the bimolecular gas-phase abstraction step H + SiH2I2 → SiH2I + HI was studied in ωB97X-D3(BJ), where its reaction entropy change ΔS at 298 K and a pressure of 1 bar equals 49.1 J/(mol K) and its vibrational zero-point term in Δ_rH equals 6.2 kJ/mol. Within ωB97X-D3(BJ), the gas-phase addition OsO4 + H2 → OsH(O)3(OH) (remark: a species has a lower, rearranged form) is found to have a reaction entropy change ΔS at 298 K and a pressure of 1 bar of -98.0 J/(mol K) and a vibrational zero-point term in Δ_rH of 25.5 kJ/mol. the protonolysis reaction GaF3(g) + N2H4(g) → Ga(NH2NH)F2(g) + HF(g) was studied in ωB97X-D3(BJ), where its reaction entropy change ΔS at 298 K and a pressure of 1 bar equals -4.9 J/(mol K) and its vibrational zero-point term in Δ_rH equals -7.5 kJ/mol. Within ωB97X-D3(BJ), the homogeneous gas reaction in which GeCl4 and SiH2I2 swap ligands to yield GeCl3I and SiH2ClI is found to have a reaction entropy change ΔS at 298 K and a pressure of 1 bar of 17.5 J/(mol K) and a vibrational zero-point term in Δ_rH of 0.4 kJ/mol. Within ωB97X-D3(BJ), the gas-phase oxygen transfer RuOF4 + CO → RuF4 + CO2 is found to have a reaction entropy change ΔS at 298 K and a pressure of 1 bar of 21.9 J/(mol K) and a vibrational zero-point term in Δ_rH of 4.5 kJ/mol. the gas-phase insertion TiF4 + SiH2 → Ti(SiH2F)F3 was studied in ωB97X-D3(BJ), where its reaction entropy change ΔS at 298 K and a pressure of 1 bar equals -124.2 J/(mol K) and its vibrational zero-point term in Δ_rH equals 14.8 kJ/mol. Within ωB97X-D3(BJ), the silyl-transfer reaction TiF4 + SiHCl3 → Ti(SiCl3)F3 + HF in the gas phase is found to have a reaction entropy change ΔS at 298 K and a pressure of 1 bar of -0.9 J/(mol K) and a vibrational zero-point term in Δ_rH of -3.3 kJ/mol. the gas-phase protolysis Pt(acac)2 + HCl → Pt(acac)Cl + Hacac (Hacac: acetylacetone (enol), acac: acetylacetonate) was studied in ωB97X-D3(BJ), where its reaction entropy change ΔS at 298 K and a pressure of 1 bar equals 90.1 J/(mol K) and its vibrational zero-point term in Δ_rH equals 3.6 kJ/mol. the gas-phase reaction MoCl5 + SiF(OSiH3)3 → MoCl4F + SiCl(OSiH3)3 (second reactant: a molecular model of a fluoride; surface modeled: silica) was studied in ωB97X-D3(BJ), where its reaction entropy change ΔS at 298 K and a pressure of 1 bar equals 17.8 J/(mol K) and its vibrational zero-point term in Δ_rH equals -1.5 kJ/mol. Within ωB97X-D3(BJ), the gas-phase protolysis SiH3N(CH3)2 + CH3OH → SiH2(N(CH3)2)(OCH3) + H2 is found to have a reaction entropy change ΔS at 298 K and a pressure of 1 bar of -43.1 J/(mol K) and a vibrational zero-point term in Δ_rH of -15.4 kJ/mol. Within ωB97X-D3(BJ), the gas-phase oxidative-addition pathway from RhCl(CO)2 + Si2H6 to Rh(SiH3)2Cl(CO)2 is found to have a reaction entropy change ΔS at 298 K and a pressure of 1 bar of -173.4 J/(mol K) and a vibrational zero-point term in Δ_rH of 7.7 kJ/mol. Within ωB97X-D3(BJ), the gas-phase addition MoO2F2 + SiH4 → Mo(SiH3O)(OH)F2 is found to have a reaction entropy change ΔS at 298 K and a pressure of 1 bar of -97.3 J/(mol K) and a vibrational zero-point term in Δ_rH of 11.2 kJ/mol.